DFT results

When NiCu3 (#65) is calculated with r²SCAN, the thermal expansion coefficient along the a axis at 300 K is 12.9 ×10⁻⁶ K⁻¹, the thermal expansion coefficient along the b axis at 300 K is 14.1 ×10⁻⁶ K⁻¹ and the c-axis CTE at 300 K is 13.1 ×10⁻⁶ K⁻¹.

We ran r²SCAN on ordered Sn0.75Ge0.25O2 (#71) and found that its thermal expansion coefficient along the a axis at 300 K is 3.5 ×10⁻⁶ K⁻¹, its thermal expansion coefficient along the b axis at 300 K is 4.5 ×10⁻⁶ K⁻¹ and its c-axis CTE at 300 K is 5.2 ×10⁻⁶ K⁻¹.

When Sr2Cu3O5 (#65) is calculated with r²SCAN, the thermal expansion coefficient along the a axis at 300 K is 9.5 ×10⁻⁶ K⁻¹, the thermal expansion coefficient along the b axis at 300 K is 4.3 ×10⁻⁶ K⁻¹ and the c-axis CTE at 300 K is 21.0 ×10⁻⁶ K⁻¹.

We ran r²SCAN on δ′-Ti2N and found that its thermal expansion coefficient along the a axis at 300 K is 4.8 ×10⁻⁶ K⁻¹, its thermal expansion coefficient along the b axis at 300 K is 4.8 ×10⁻⁶ K⁻¹ and its c-axis CTE at 300 K is 5.6 ×10⁻⁶ K⁻¹.

We ran r2SCAN+rVV10 on BiSiSe3 (#148) and found that its thermal expansion coefficient along the a axis at 300 K is 8.5 ×10⁻⁶ K⁻¹, its thermal expansion coefficient along the b axis at 300 K is 8.5 ×10⁻⁶ K⁻¹ and its c-axis CTE at 300 K is 19.5 ×10⁻⁶ K⁻¹.

We ran r²SCAN on LaIr2Si2 (#139) and found that its thermal expansion coefficient along the a axis at 300 K is 5.7 ×10⁻⁶ K⁻¹, its thermal expansion coefficient along the b axis at 300 K is 5.7 ×10⁻⁶ K⁻¹ and its c-axis CTE at 300 K is 11.1 ×10⁻⁶ K⁻¹.

We ran r²SCAN on Zr5Sb4 (#193) and found that its thermal expansion coefficient along the a axis at 300 K is 9.1 ×10⁻⁶ K⁻¹, its thermal expansion coefficient along the b axis at 300 K is 9.1 ×10⁻⁶ K⁻¹ and its c-axis CTE at 300 K is 14.1 ×10⁻⁶ K⁻¹.

We ran r²SCAN on Ru2B3 (#194) and found that its thermal expansion coefficient along the a axis at 300 K is 5.3 ×10⁻⁶ K⁻¹, its thermal expansion coefficient along the b axis at 300 K is 5.3 ×10⁻⁶ K⁻¹ and its c-axis CTE at 300 K is 4.1 ×10⁻⁶ K⁻¹.

We ran r²SCAN on Zr3O (R-3c) and found that its thermal expansion coefficient along the a axis at 300 K is 5.9 ×10⁻⁶ K⁻¹, its thermal expansion coefficient along the b axis at 300 K is 5.9 ×10⁻⁶ K⁻¹ and its c-axis CTE at 300 K is 8.6 ×10⁻⁶ K⁻¹.

We ran r²SCAN on Hf5BN4 (#87) and found that its thermal expansion coefficient along the a axis at 300 K is 6.3 ×10⁻⁶ K⁻¹, its thermal expansion coefficient along the b axis at 300 K is 6.3 ×10⁻⁶ K⁻¹ and its c-axis CTE at 300 K is 6.9 ×10⁻⁶ K⁻¹.

When wurtz-stannite AgCd2GaS4 is calculated with r²SCAN, the thermal expansion coefficient along the a axis at 300 K is 11.5 ×10⁻⁶ K⁻¹, the thermal expansion coefficient along the b axis at 300 K is 3.8 ×10⁻⁶ K⁻¹ and the c-axis CTE at 300 K is 5.0 ×10⁻⁶ K⁻¹.

When CoB (Pnma) is calculated with r²SCAN, the thermal expansion coefficient along the a axis at 300 K is 12.0 ×10⁻⁶ K⁻¹, the thermal expansion coefficient along the b axis at 300 K is 2.0 ×10⁻⁶ K⁻¹ and the c-axis CTE at 300 K is 8.5 ×10⁻⁶ K⁻¹.

We ran r²SCAN on chalcopyrite CuInS2 (I-42d) and found that its thermal expansion coefficient along the a axis at 300 K is 8.5 ×10⁻⁶ K⁻¹, its thermal expansion coefficient along the b axis at 300 K is 8.5 ×10⁻⁶ K⁻¹ and its c-axis CTE at 300 K is 10.2 ×10⁻⁶ K⁻¹.

When Hf3Ge2 (#127) is calculated with r²SCAN, the thermal expansion coefficient along the a axis at 300 K is 7.9 ×10⁻⁶ K⁻¹, the thermal expansion coefficient along the b axis at 300 K is 7.9 ×10⁻⁶ K⁻¹ and the c-axis CTE at 300 K is 8.4 ×10⁻⁶ K⁻¹.

When Ba3NiNb2O9 (P-3m1) is calculated with r2SCAN+U, the thermal expansion coefficient along the a axis at 300 K is 10.2 ×10⁻⁶ K⁻¹, the thermal expansion coefficient along the b axis at 300 K is 10.2 ×10⁻⁶ K⁻¹ and the c-axis CTE at 300 K is 9.7 ×10⁻⁶ K⁻¹.

When Zr5Ir3 (#193) is calculated with r²SCAN, the thermal expansion coefficient along the a axis at 300 K is 6.6 ×10⁻⁶ K⁻¹, the thermal expansion coefficient along the b axis at 300 K is 6.6 ×10⁻⁶ K⁻¹ and the c-axis CTE at 300 K is 18.8 ×10⁻⁶ K⁻¹.